Compound, Space group, System, Theory, Remark, Overall energy of reaction per atom etched [eV]
surface-fluorinated monoclinic HfO2(-111) (F coverage: 18.3 atoms/nm²), -, "reaction Hf* + 4 F* + 2 Ga(NMe2)3(g) → Hf vacancy + HfF2(NMe2)2(g) + 2 GaF(NMe2)2(g) at a top Hf atom (originally bonded to 6 F; already out on the surface, 6.3 Å from its lattice site), rebuilt surface geometry, in-plane cell area 1.31 nm²", ωB97M-V//r2SCAN+rVV10, "r2SCAN+rVV10 missed its lab check on which materials etch; the surface has many rebuilt forms, and lower ones may exist; the surface is metastable, as it has a lower form", 3.44
amorphous-phase ZrF4, -, "reaction Zr* + 4 F* + 4 H2(g) → Zr vacancy + ZrH4(g) + 4 HF(g) at a top Zr atom (originally bonded to 6 F), surface area of 1.39 nm² per cell", RPBE//r2SCAN+rVV10, r2SCAN+rVV10 missed its lab check on which materials etch; one site of one small amorphous model, 10.46
bulk crystalline LaCl3, P63/m, etch reaction LaCl3(s) + 2 PEt3(g) → LaCl3(PEt3)2(g), HSE06-D3(BJ)//r2SCAN+rVV10, only r2SCAN+rVV10 has a lab check's verdict, 1.08
YF3(010) with one added YF3 unit, -, "reaction Y* + 3 F* + 2 SiCl4(g) → YFCl2(g) + 2 SiFCl3(g) at the added Y atom (originally bonded to 6 F), 1.66 nm² cell", HSE06-D3(BJ)//r2SCAN+rVV10, r2SCAN+rVV10 missed its lab check on which materials etch, 2.39
amorphous-phase HfOF2, -, "reaction Hf* + 4 F* + 4 Hacac(g) → Hf vacancy + Hf(acac)4(g) + 4 HF(g) at a top Hf atom (originally bonded to 6 F), surface area of 1.39 nm² per cell", rev-vdW-DF2//r2SCAN+rVV10, r2SCAN+rVV10 missed its lab check on which materials etch; one site of one small amorphous model, 2.61
sixfold-coordinated site on the α-AlF3 (01-12) surface, -, "reaction Al* + 3 F* + Al(CH3)3(g) → Al vacancy + AlF2(CH3)(g) + AlF(CH3)2(g) at a top Al atom (originally bonded to 6 F), surface area of 1.92 nm² per cell", RPBE//r2SCAN+rVV10, r2SCAN+rVV10 missed its lab check on which materials etch, 2.89
(10-14)-oriented MnCl2 surface, -, "reaction Mn* + 2 Cl* + 2 HBr(g) → Mn vacancy + MnBr2(g) + 2 HCl(g) at a top Mn atom (originally bonded to 5 Cl), surface area of 1.58 nm² per cell", HSE06-D3(BJ)//r2SCAN+rVV10, r2SCAN+rVV10 missed its lab check on which materials etch, 2.75
fluorinated α-phase Al2O3(0001) with 10.2 F per square nanometre, -, "reaction Al* + 3 F* + THF(g) → Al vacancy + AlF3(THF)(g) at a top Al atom (originally bonded to 3 F and 3 O), rebuilt surface geometry, in-plane cell area 1.37 nm²", r2SCAN+rVV10, "not checked against measurements; the surface has many rebuilt forms, and lower ones may exist", 2.99